Calculated properties

When a surface Ti atom (bonded to 5 N, and to C of the adsorbate; level with the adsorbate-free surface's top heavy atom) beside intact adsorbed CO on clean (100)-oriented TiN surface (coverage 0.86 per nm²) is calculated with PBEsol ΔSCF on r2SCAN+rVV10 geometries (remark: its lab check passed, but had no case like this), the core-level Ti 2p3/2 binding-energy shift (relative to the substrate's own line) is -0.15 eV.